Calculated properties

| compound | space group | system | functional | remark | calculated bandgap energy [eV] | observed |
|---|---|---|---|---|---|---|
| Mn5Ta4Y | P4/mmm | cell parameters taken from YHf4Mn5 | PBEsol+DMFT | - | 0.00 | - |
| MoTiY2CSi2 | P1 | - | PBEsol | - | 0.00 | - |
| GaFeTi | I4mm | - | r2SCAN | doubtful | 0.00 | - |
| WNbTe5 | P21/m | - | LDA | - | 0.00 | - |
| Hf2ZrGe2 | P4/mbm | - | optB88-vdW | - | 0.00 | - |
| Mg2SnZn2Se5 | I4mm | - | r²SCAN-L | - | 0.00 | - |
| Co2Cu3Pt3 | Pm | - | HSE06 | - | 0.00 | - |
| Al4GaPSb4 | R3m | - | HSE06 | - | 0.79 | - |
| Hg2Cd2MgS5 | R3m | pressurized to 4 GPa | r2SCAN | - | 0.92 | - |
| Cu2ScO4 | I41/a | - | PBEsol+SOC | - | 0.00 | - |
| GeSi2 | P-3m1 | biaxially strained by +1.2% in the (0001) plane | HSE06 | - | 0.74 | - |
| tetragonal perovskite MoSrO3 | - | - | HSE06 | - | 0.00 | - |
| Pt4YCa3 | I4/mmm | - | r2SCAN | - | 0.00 | - |
| C8H8ClNO6 | P-1 | pressurized to 6 GPa | LDA | - | 2.13 | - |
| PdNb2Se4 | C2/m | - | r2SCAN | - | 0.00 | - |
| Al3Ru2 | I4/mmm | ε_[100] = +0.75%, uniaxial | r2SCAN | - | 0.00 | - |
| Ti2W7 | P-3m1 | +1.2% uniaxial strain along [1-100] | r2SCAN | - | 0.00 | - |
| CoTa2 | I4/mcm | - | OFR2 | - | 0.00 | band gap = 0 eV (C16, a metal, no gap) |
| SnHf4S3Se7 | P3m1 | ε_[1-100] = -0.8%, uniaxial | PBE0 | - | 1.58 | - |
| C18H16N2O4 | P-1 | (100) biaxial strain, ε∥ = -3%, ε⊥ = 0 | rVV10 | - | 2.43 | - |
| TiZr2S3Se3 | R3 | - | r²SCAN+D3(BJ) | - | 0.53 | - |
| LiAg2SbSe4 | I-42m | - | HSE06 | - | 1.13 | - |
| CdZnGe2P2As2 | C2 | sheared by +1.5% between the [010] and [100] axes | PBEsol | - | 0.41 | - |
| PdSBr | C2/m | biaxially strained by +3% in the (001) plane | r²SCAN+rVV10 | - | 0.66 | - |